First-principles data

Cs3YSb2Te6 (C2/m) | r2SCAN+rVV10 | formation energy from the elements -1.0 eV atom⁻¹
Cs3Cd2PaO6 (P-3m1) | r²SCAN | Cd-site Vzz 36.5 ×10²¹ V/m² | asymmetry parameter of the electric field gradient at Cd 0.00 | Pa-site Vzz -17.5 ×10²¹ V/m² | asymmetry parameter of the electric field gradient at Pa 0.00 | O-site Vzz 5.66 ×10²¹ V/m² | asymmetry parameter of the electric field gradient at O 0.21
Dy4B6O15 (C2/c) | r2SCAN shifted to the HSE06 gap | long-wavelength limit of the optical refractive index n∞ 1.82 | optical permittivity ε_opt 3.30 | index of refraction n for 589 nm light 1.83 | Δn(λ → ∞) 0.023 | birefringence (λ = 589 nm) 0.024 | Abbe number Vd 72
intermetallic Sr4Rh2Ga3 (C2/m, No. 12) | r²SCAN | interband imaginary permittivity ε″ at 3 eV 7.9 | interband imaginary permittivity ε″ at 5 eV 4.1